Task: estimate the r²SCAN result for a neutral nitrogen vacancy in Nb3GeN [Cmcm].
Answer: total magnetic moment difference (cell with one vacancy minus perfect cell) 0.00 μ_B

Task: estimate the RPBE result for the (10-10) surface of Ti3Pb [P63/mmc] (remark: relaxed again into space group Cmcm).
Answer: RPBE ΔE_ads(*H) -0.95 eV